First-principles data

Compound & Symmetry & System & Theory & Remark & Result \\
\hline
intermetallic Pd$_6$AuAl$_2$ & Fmmm, #69 & - & MACE-MPA-0 (machine-learned potential) & - & Hill shear modulus 42.83 GPa; VRH Young's modulus 117.1 GPa; ν$_{VRH}$ 0.367; isotropic aggregate V$_P$ 4.363 km/s; speed of sound (shear waves, polycrystal) 2.000 km/s; elastic Debye temperature θ$_D$ 270.1 K \\
intermetallic AgScPt$_2$Ga$_2$ & P-3m1, #164 & - & PET-MAD-S 1.6 (machine-learned potential) & - & Hill shear modulus 45.80 GPa; VRH Young's modulus 123.3 GPa; C$_{11}$ 245.3 GPa; C$_{12}$ 131.7 GPa; C$_{13}$ 84.30 GPa; C$_{33}$ 158.5 GPa \\
scandium titanium vanadium oxide (ScTi$_2$VO$_6$) & R3, #146 & R3 order with 88% unlike pairs & PET-OMat-S (machine-learned potential) & - & Hill shear modulus 70.08 GPa; VRH Young's modulus 185.7 GPa; C$_{11}$ 274.8 GPa; C$_{12}$ 147.7 GPa; C$_{13}$ 126.4 GPa; C$_{33}$ 243.6 GPa \\
lanthanum iron aluminum oxide (La$_3$FeAl$_2$O$_9$) & Cmmm, #65 & - & PET-OMat-S (machine-learned potential) & - & Hill shear modulus 114.0 GPa; VRH Young's modulus 277.3 GPa; ν$_{VRH}$ 0.216; isotropic aggregate V$_P$ 6.893 km/s; speed of sound (shear waves, polycrystal) 4.146 km/s; elastic Debye temperature θ$_D$ 610.2 K \\
InAlCuAgTe$_4$ & I-4, #82 & - & r²SCAN & - & Hill shear modulus 19.56 GPa; VRH Young's modulus 51.78 GPa; C$_{11}$ 65.74 GPa; C$_{12}$ 42.08 GPa; C$_{13}$ 40.16 GPa \\
HfNb5MoN7 & I4mm & - & MACE-MPA-0 (machine-learned potential) & - & Hill shear modulus 108.7 GPa; VRH Young's modulus 291.3 GPa; C$_{11}$ 476.8 GPa; C$_{12}$ 295.8 GPa; C$_{13}$ 206.6 GPa; C$_{33}$ 402.2 GPa \\
potassium thallium zinc phosphide (KTlZn$_2$P$_2$) & P-3m1, #164 & on the lattice of RbTlZn2P2 & GGA-PBEsol & - & Hill shear modulus 25.61 GPa; VRH Young's modulus 63.10 GPa; C$_{11}$ 114.3 GPa; C$_{12}$ 37.48 GPa; C$_{13}$ 11.50 GPa \\
barium gold aluminum arsenide (Ba$_2$Au$_3$Al$_4$As) & P-4m2, #115 & - & PET-MAD-S 1.6 (machine-learned potential) & - & Hill shear modulus 31.79 GPa; VRH Young's modulus 82.62 GPa; C$_{11}$ 111.5 GPa; C$_{12}$ 38.36 GPa; C$_{13}$ 53.24 GPa; C$_{33}$ 105.3 GPa \\
intermetallic MoRh$_8$ & I4/mmm, #139 & - & PET-OMAD-S (machine-learned potential) & - & Hill shear modulus 168.9 GPa; VRH Young's modulus 421.1 GPa; C$_{11}$ 519.7 GPa; C$_{12}$ 118.4 GPa; C$_{13}$ 192.3 GPa; C$_{33}$ 443.3 GPa \\
Cu6AgAuZn4 & I4/mmm & - & PET-OMat-S (machine-learned potential) & - & Hill shear modulus 27.92 GPa; VRH Young's modulus 77.65 GPa; C$_{11}$ 191.2 GPa; C$_{12}$ 49.05 GPa; C$_{13}$ 114.4 GPa; C$_{33}$ 125.7 GPa \\
Zr4TaC5 & I4/m & - & PET-OMAD-S (machine-learned potential) & - & Hill shear modulus 155.0 GPa; VRH Young's modulus 379.7 GPa; C$_{11}$ 488.8 GPa; C$_{12}$ 117.6 GPa; C$_{13}$ 83.50 GPa; C$_{33}$ 524.1 GPa \\
rhombohedral Sr₈AgN₄ & R3̄m, No. 166 & - & PET-OMAD-S (machine-learned potential) & - & Hill shear modulus 12.33 GPa; VRH Young's modulus 31.60 GPa; C$_{11}$ 65.51 GPa; C$_{12}$ 22.01 GPa; C$_{13}$ 9.55 GPa; C$_{33}$ 27.69 GPa \\
intermetallic Cu$_8$Al & C2/m, #12 & - & PET-OMat-S (machine-learned potential) & - & Hill shear modulus 49.41 GPa; VRH Young's modulus 132.3 GPa; ν$_{VRH}$ 0.339; isotropic aggregate V$_P$ 4.979 km/s; speed of sound (shear waves, polycrystal) 2.456 km/s; elastic Debye temperature θ$_D$ 358.0 K \\
intermetallic ZrPdCuIn & F-43m, #216 & - & PET-OMat-S (machine-learned potential) & - & Hill shear modulus 37.84 GPa; VRH Young's modulus 103.2 GPa; C$_{11}$ 149.4 GPa; C$_{12}$ 115.5 GPa; C$_{44}$ 64.26 GPa; ν$_{VRH}$ 0.364 \\
CdPbSSe & R-3m, #166 & - & PET-MAD-S 1.6 (machine-learned potential) & - & Hill shear modulus 25.81 GPa; VRH Young's modulus 67.89 GPa; C$_{11}$ 90.22 GPa; C$_{12}$ 46.27 GPa; C$_{13}$ 45.76 GPa; C$_{33}$ 94.40 GPa \\
MgHg3SeSTe2 & Cm & - & MACE-MPA-0 (machine-learned potential) & - & Hill shear modulus 13.23 GPa; VRH Young's modulus 35.36 GPa; ν$_{VRH}$ 0.336; isotropic aggregate V$_P$ 2.888 km/s; speed of sound (shear waves, polycrystal) 1.435 km/s; elastic Debye temperature θ$_D$ 150.9 K \\
cesium manganese bromide (CsMnBr$_3$) & Pm-3m, #221 & - & PET-OMat-S (machine-learned potential) & - & Hill shear modulus 14.16 GPa; VRH Young's modulus 36.04 GPa; highest Γ-point phonon frequency of the simulation cell 160.4 cm^-1; ν$_{VRH}$ 0.272; isotropic aggregate V$_P$ 3.208 km/s; speed of sound (shear waves, polycrystal) 1.794 km/s \\
Mg2Cd2ZnO5 & Cm & - & MACE-MPA-0 (machine-learned potential) & - & Hill shear modulus 32.15 GPa; VRH Young's modulus 87.07 GPa; ν$_{VRH}$ 0.354; isotropic aggregate V$_P$ 5.343 km/s; speed of sound (shear waves, polycrystal) 2.540 km/s; elastic Debye temperature θ$_D$ 353.3 K \\
CeAsSb & P4/nmm, #129 & - & GGA-PBEsol & - & Hill shear modulus 44.16 GPa; VRH Young's modulus 111.8 GPa; C$_{11}$ 143.8 GPa; C$_{12}$ 82.71 GPa; C$_{13}$ 39.12 GPa; C$_{33}$ 120.0 GPa \\
B1 YSe & - & - & SevenNet-l3i5 (machine-learned potential) & - & Hill shear modulus 22.96 GPa; VRH Young's modulus 62.69 GPa; C$_{11}$ 177.5 GPa; C$_{12}$ 27.42 GPa; C$_{44}$ 7.34 GPa; ν$_{VRH}$ 0.365 \\
scandium silver hafnium selenide (ScAgHfSe$_4$) & Imma, #74 & - & PET-OMat-S (machine-learned potential) & - & Hill shear modulus 19.43 GPa; VRH Young's modulus 52.62 GPa; ν$_{VRH}$ 0.354; isotropic aggregate V$_P$ 3.779 km/s; speed of sound (shear waves, polycrystal) 1.795 km/s; elastic Debye temperature θ$_D$ 204.4 K \\
intermetallic NbRuFeIn & F-43m, #216 & - & PET-OMat-S (machine-learned potential) & - & Hill shear modulus 84.26 GPa; VRH Young's modulus 220.8 GPa; C$_{11}$ 291.4 GPa; C$_{12}$ 145.4 GPa; C$_{44}$ 92.75 GPa; ν$_{VRH}$ 0.310 \\
Ti2Ir2Co2ZnAl & P-4m2 & - & SevenNet-0 (machine-learned potential) & - & Hill shear modulus 34.33 GPa; VRH Young's modulus 97.33 GPa; C$_{11}$ 267.0 GPa; C$_{12}$ 141.4 GPa; C$_{13}$ 187.0 GPa; C$_{33}$ 207.9 GPa \\
intermetallic Zr$_2$Ag & Cmmm, #65 & - & EAM (force field) & - & Hill shear modulus 29.25 GPa; VRH Young's modulus 80.39 GPa; ν$_{VRH}$ 0.374; isotropic aggregate V$_P$ 4.401 km/s; speed of sound (shear waves, polycrystal) 1.974 km/s; elastic Debye temperature θ$_D$ 238.8 K \\
intermetallic Ti$_3$Ru$_2$Ir & I4/mmm, #139 & I4/mmm order with 67% unlike pairs & PET-MAD-S 1.6 (machine-learned potential) & - & Hill shear modulus 84.71 GPa; VRH Young's modulus 217.0 GPa; highest Γ-point phonon frequency of the simulation cell 301.2 cm^-1; energy relative to the ordered P4/mmm structure -11.05 meV/atom; ν$_{VRH}$ 0.281; isotropic aggregate V$_P$ 5.247 km/s \\
intermetallic Ti$_3$MoCo$_2$ & P-3m1, #164 & - & PET-OMat-S (machine-learned potential) & - & Hill shear modulus 72.08 GPa; VRH Young's modulus 189.5 GPa; C$_{11}$ 260.0 GPa; C$_{12}$ 119.6 GPa; C$_{13}$ 130.5 GPa; C$_{33}$ 251.3 GPa \\
scandium iron carbide (ScFeC$_2$) & P4/nmm, #129 & - & r²SCAN & doubtful & Hill shear modulus 96.03 GPa; VRH Young's modulus 242.9 GPa; C$_{11}$ 296.0 GPa; C$_{12}$ 164.0 GPa; C$_{13}$ 64.77 GPa; C$_{33}$ 369.2 GPa \\
ordered Cs$_{0.5}$Na$_{2.5}$As & Immm, #71 & - & BEEF-vdW & - & Hill shear modulus 6.99 GPa; VRH Young's modulus 18.15 GPa; ν$_{VRH}$ 0.299; isotropic aggregate V$_P$ 3.181 km/s; speed of sound (shear waves, polycrystal) 1.704 km/s; elastic Debye temperature θ$_D$ 174.4 K \\
intermetallic ScPd$_8$ & I4/mmm, #139 & - & SevenNet-0 (machine-learned potential) & - & Hill shear modulus 33.43 GPa; VRH Young's modulus 93.31 GPa; C$_{11}$ 201.2 GPa; C$_{12}$ 108.5 GPa; C$_{13}$ 136.4 GPa; C$_{33}$ 174.4 GPa \\
Ba2MgSeO6 & Fm-3m & - & LDA & - & Hill shear modulus 87.06 GPa; VRH Young's modulus 216.9 GPa; C$_{11}$ 220.8 GPa; C$_{12}$ 102.7 GPa; C$_{44}$ 113.0 GPa \\
hafnium zirconium vanadium nitride (Hf$_2$ZrVN$_4$) & Pmmm, #47 & - & PET-OMat-S (machine-learned potential) & - & Hill shear modulus 125.0 GPa; VRH Young's modulus 320.6 GPa; ν$_{VRH}$ 0.282; isotropic aggregate V$_P$ 6.332 km/s; speed of sound (shear waves, polycrystal) 3.486 km/s; elastic Debye temperature θ$_D$ 517.0 K \\
Au4AgSn & C2/m & - & PET-MAD-S 1.6 (machine-learned potential) & - & Hill shear modulus 12.83 GPa; VRH Young's modulus 36.93 GPa; ν$_{VRH}$ 0.439; isotropic aggregate V$_P$ 2.789 km/s; speed of sound (shear waves, polycrystal) 0.922 km/s; elastic Debye temperature θ$_D$ 117.9 K \\